We ran r²SCAN on C11b Zr2Cu and found that its phonon-limited resistivity along the most conductive direction at 300 K is 31.67 μΩ-cm, its maximum-to-minimum directional resistivity ratio is 1.31, its phonon contribution to the resistivity at 77 K (Ziman formula, r2SCAN meta-GGA) is 6.83 μΩ-cm, its r2SCAN phonon-limited TCR at 300 K is 0.35 % per K, its Drude mean free time of electrons at 300 K from the r2SCAN functional is 9.7 fs and its r2SCAN plasma frequency is 3.83 eV.
When LiCu2 (space group I4/mmm) is calculated with GGA-PBEsol, the phonon-limited resistivity along the most conductive direction at 300 K is 3.14 μΩ-cm, the maximum-to-minimum directional resistivity ratio is 2.53, the phonon-limited electrical resistivity at 77 K from the Ziman formula is 0.52 μΩ-cm, the phonon-limited temperature coefficient of resistivity α (300 K) is 0.39 % per K, the Drude relaxation time at 300 K is 21.9 fs and the unscreened plasma energy ħω_p calculated with the PBEsol functional is 7.54 eV.
When cubic intermetallic LiCaAuPb (space group F-43m) is calculated with GGA-PBEsol, the phonon-limited resistivity along the most conductive direction at 300 K is 57.16 μΩ-cm, the maximum-to-minimum directional resistivity ratio is 1.00, the phonon-limited electrical resistivity at 77 K from the Ziman formula is 13.32 μΩ-cm, the phonon-limited temperature coefficient of resistivity α (300 K) is 0.34 % per K, the Drude relaxation time at 300 K is 14.0 fs and the unscreened plasma energy ħω_p calculated with the PBEsol functional is 2.47 eV.
When cubic intermetallic RhPtBe2 (space group Fm-3m) is calculated with GGA-PBEsol, the phonon-limited resistivity along the most conductive direction at 300 K is 2.66 μΩ-cm, the maximum-to-minimum directional resistivity ratio is 1.00, the phonon-limited electrical resistivity at 77 K from the Ziman formula is 0.27 μΩ-cm, the phonon-limited temperature coefficient of resistivity α (300 K) is 0.43 % per K, the Drude relaxation time at 300 K is 34.4 fs and the unscreened plasma energy ħω_p calculated with the PBEsol functional is 7.31 eV.
When hexagonal intermetallic ScCuSn (space group P63mc) is calculated with GGA-PBEsol, the phonon-limited resistivity along the most conductive direction at 300 K is 14.98 μΩ-cm, the maximum-to-minimum directional resistivity ratio is 2.77, the phonon-limited electrical resistivity at 77 K from the Ziman formula is 2.76 μΩ-cm, the phonon-limited temperature coefficient of resistivity α (300 K) is 0.367 % per K, the Drude relaxation time at 300 K is 54.2 fs and the unscreened plasma energy ħω_p calculated with the PBEsol functional is 2.18 eV.
We ran GGA-PBEsol on rhombohedral Li3PtSi (lithium platinum silicide) (space group R3m) and found that its phonon-limited resistivity along the most conductive direction at 300 K is 8.50 μΩ-cm, its maximum-to-minimum directional resistivity ratio is 21.20, its phonon-limited electrical resistivity at 77 K from the Ziman formula is 1.82 μΩ-cm, its phonon-limited temperature coefficient of resistivity α (300 K) is 0.39 % per K, its Drude relaxation time at 300 K is 15.0 fs and its unscreened plasma energy ħω_p calculated with the PBEsol functional is 5.11 eV.
We ran r²SCAN on hexagonal Li2CuP (lithium copper phosphide) (space group P63/mmc) and found that its phonon-limited resistivity along the most conductive direction at 300 K is 22.37 μΩ-cm, its maximum-to-minimum directional resistivity ratio is 3.27, its phonon contribution to the resistivity at 77 K (Ziman formula, r2SCAN meta-GGA) is 2.76 μΩ-cm, its r2SCAN phonon-limited TCR at 300 K is 0.41 % per K, its Drude mean free time of electrons at 300 K from the r2SCAN functional is 25.6 fs and its r2SCAN plasma frequency is 2.56 eV.
When tetragonal LiPtH (lithium platinum hydride) (space group P4/mmm) is calculated with r²SCAN, the phonon-limited resistivity along the most conductive direction at 300 K is 1.78 μΩ-cm, the maximum-to-minimum directional resistivity ratio is 1.92, the phonon contribution to the resistivity at 77 K (Ziman formula, r2SCAN meta-GGA) is 0.36 μΩ-cm, the r2SCAN phonon-limited TCR at 300 K is 0.528 % per K, the Drude mean free time of electrons at 300 K from the r2SCAN functional is 23.7 fs and the r2SCAN plasma frequency is 8.88 eV.
We ran GGA-PBEsol on tetragonal intermetallic BaPd2Al2 (space group I4/mmm) and found that its phonon-limited resistivity along the most conductive direction at 300 K is 11.97 μΩ-cm, its maximum-to-minimum directional resistivity ratio is 2.86, its phonon-limited electrical resistivity at 77 K from the Ziman formula is 2.97 μΩ-cm, its phonon-limited temperature coefficient of resistivity α (300 K) is 0.35 % per K, its Drude relaxation time at 300 K is 11.7 fs and its unscreened plasma energy ħω_p calculated with the PBEsol functional is 5.24 eV.
We ran r²SCAN on YbCd2 (space group P63/mmc) and found that its phonon-limited resistivity along the most conductive direction at 300 K is 16.83 μΩ-cm, its maximum-to-minimum directional resistivity ratio is 1.13, its phonon contribution to the resistivity at 77 K (Ziman formula, r2SCAN meta-GGA) is 3.81 μΩ-cm, its r2SCAN phonon-limited TCR at 300 K is 0.342 % per K, its Drude mean free time of electrons at 300 K from the r2SCAN functional is 19.3 fs and its r2SCAN plasma frequency is 3.80 eV.
When tetragonal NaRuAs (sodium ruthenium arsenide) (space group P4/nmm) is calculated with GGA-PBEsol, the phonon-limited resistivity along the most conductive direction at 300 K is 15.94 μΩ-cm, the maximum-to-minimum directional resistivity ratio is 26.80, the phonon-limited electrical resistivity at 77 K from the Ziman formula is 3.61 μΩ-cm, the phonon-limited temperature coefficient of resistivity α (300 K) is 0.36 % per K, the Drude relaxation time at 300 K is 25.9 fs and the unscreened plasma energy ħω_p calculated with the PBEsol functional is 2.83 eV.
When tetragonal Li4PdPt3H4 (lithium palladium platinum hydride) (space group P4/mmm) is calculated with r²SCAN, the phonon-limited resistivity along the most conductive direction at 300 K is 2.12 μΩ-cm, the maximum-to-minimum directional resistivity ratio is 2.10, the phonon contribution to the resistivity at 77 K (Ziman formula, r2SCAN meta-GGA) is 0.43 μΩ-cm, the r2SCAN phonon-limited TCR at 300 K is 0.528 % per K, the Drude mean free time of electrons at 300 K from the r2SCAN functional is 24.1 fs and the r2SCAN plasma frequency is 7.89 eV.
We ran GGA-PBEsol on tetragonal intermetallic PdAg2Cd (space group P4/mmm) and found that its phonon-limited resistivity along the most conductive direction at 300 K is 3.07 μΩ-cm, its maximum-to-minimum directional resistivity ratio is 1.88, its phonon-limited electrical resistivity at 77 K from the Ziman formula is 0.69 μΩ-cm, its phonon-limited temperature coefficient of resistivity α (300 K) is 0.35 % per K, its Drude relaxation time at 300 K is 34.0 fs and its unscreened plasma energy ħω_p calculated with the PBEsol functional is 6.29 eV.
We ran GGA-PBEsol on cubic intermetallic Nb3Bi (space group Pm-3n) and found that its phonon-limited resistivity along the most conductive direction at 300 K is 82.06 μΩ-cm, its maximum-to-minimum directional resistivity ratio is 1.00 and its resistivity of a square wire of width 8 nm at 300 K is 109.2 μΩ-cm.
When tetragonal LiSrAuBiAs (space group P4/nmm) is calculated with GGA-PBEsol, the phonon-limited resistivity along the most conductive direction at 300 K is 21.12 μΩ-cm, the maximum-to-minimum directional resistivity ratio is 22.42, the phonon-limited electrical resistivity at 77 K from the Ziman formula is 7.15 μΩ-cm, the phonon-limited temperature coefficient of resistivity α (300 K) is 0.34 % per K, the Drude relaxation time at 300 K is 10.3 fs and the unscreened plasma energy ħω_p calculated with the PBEsol functional is 3.91 eV.
We ran r²SCAN on hexagonal Hf3HgB4 (hafnium mercury boride) (space group P-6m2) and found that its phonon-limited resistivity along the most conductive direction at 300 K is 7.22 μΩ-cm, its maximum-to-minimum directional resistivity ratio is 8.73, its phonon contribution to the resistivity at 77 K (Ziman formula, r2SCAN meta-GGA) is 1.58 μΩ-cm, its r2SCAN phonon-limited TCR at 300 K is 0.397 % per K, its Drude mean free time of electrons at 300 K from the r2SCAN functional is 24.8 fs and its r2SCAN plasma frequency is 4.39 eV.
We ran GGA-PBEsol on ThTe (space group Pm-3m) and found that its phonon-limited resistivity along the most conductive direction at 300 K is 6.70 μΩ-cm, its maximum-to-minimum directional resistivity ratio is 1.00, its phonon-limited electrical resistivity at 77 K from the Ziman formula is 1.28 μΩ-cm, its phonon-limited temperature coefficient of resistivity α (300 K) is 0.35 % per K, its Drude relaxation time at 300 K is 39.0 fs and its unscreened plasma energy ħω_p calculated with the PBEsol functional is 4.32 eV.
When tetragonal intermetallic LiMg3In2 (space group P4/mmm) is calculated with GGA-PBEsol, the phonon-limited resistivity along the most conductive direction at 300 K is 6.32 μΩ-cm, the maximum-to-minimum directional resistivity ratio is 1.78, the phonon-limited electrical resistivity at 77 K from the Ziman formula is 1.32 μΩ-cm, the phonon-limited temperature coefficient of resistivity α (300 K) is 0.36 % per K, the Drude relaxation time at 300 K is 12.1 fs and the unscreened plasma energy ħω_p calculated with the PBEsol functional is 7.39 eV.
We ran GGA-PBEsol on cubic intermetallic Au3Cd (space group Pm-3m) and found that its phonon-limited resistivity along the most conductive direction at 300 K is 5.76 μΩ-cm, its maximum-to-minimum directional resistivity ratio is 1.00, its phonon-limited electrical resistivity at 77 K from the Ziman formula is 1.30 μΩ-cm, its phonon-limited temperature coefficient of resistivity α (300 K) is 0.34 % per K, its Drude relaxation time at 300 K is 12.3 fs and its unscreened plasma energy ħω_p calculated with the PBEsol functional is 8.32 eV.
We ran GGA-PBEsol on cubic PaO2 (protactinium oxide) (space group Fm-3m) and found that its phonon-limited resistivity along the most conductive direction at 300 K is 37.08 μΩ-cm, its maximum-to-minimum directional resistivity ratio is 1.00, its phonon-limited electrical resistivity at 77 K from the Ziman formula is 2.75 μΩ-cm, its phonon-limited temperature coefficient of resistivity α (300 K) is 0.44 % per K, its Drude relaxation time at 300 K is 12.5 fs and its unscreened plasma energy ħω_p calculated with the PBEsol functional is 3.24 eV.
We ran GGA-PBEsol on C15 HfFe2 (space group Fd-3m) and found that its phonon-limited resistivity along the most conductive direction at 300 K is 19.89 μΩ-cm, its mean spin polarisation of the phonon-limited current is 11 %, its absolute value of the average spin polarisation of the phonon-limited current is 11 % and its highest spin polarisation of the phonon-limited conductivity along any direction is 11 %.
We ran r²SCAN on orthorhombic intermetallic Ba3Al2Sn2 (space group Immm) and found that its phonon-limited resistivity along the most conductive direction at 300 K is 52.40 μΩ-cm.
When tetragonal SrAg2Ge2 (strontium silver germanide) (space group I4/mmm) is calculated with r²SCAN, the phonon-limited resistivity along the most conductive direction at 300 K is 9.37 μΩ-cm, the maximum-to-minimum directional resistivity ratio is 1.77, the phonon contribution to the resistivity at 77 K (Ziman formula, r2SCAN meta-GGA) is 2.42 μΩ-cm, the r2SCAN phonon-limited TCR at 300 K is 0.352 % per K, the Drude mean free time of electrons at 300 K from the r2SCAN functional is 13.0 fs and the r2SCAN plasma frequency is 5.35 eV.
When Zr2AlC MAX phase (space group P63/mmc) is calculated with GGA-PBEsol, the phonon-limited resistivity along the most conductive direction at 300 K is 15.01 μΩ-cm, the maximum-to-minimum directional resistivity ratio is 4.19, the phonon-limited electrical resistivity at 77 K from the Ziman formula is 2.62 μΩ-cm, the phonon-limited temperature coefficient of resistivity α (300 K) is 0.39 % per K, the Drude relaxation time at 300 K is 17.0 fs and the unscreened plasma energy ħω_p calculated with the PBEsol functional is 3.78 eV.